* Zn2Br3Cl (Pmm2): r2SCAN+rVV10 electron effective mass 0.32 m0
* Sr2Pd6Bi (C2/m): DFT-r2SCAN absorption cross section per unit volume of a small sphere in water from 400 to 700 nm 23 μm²/μm³, absorption cross section per unit volume of a small sphere in water from 700 to 1350 nm 6.4 μm²/μm³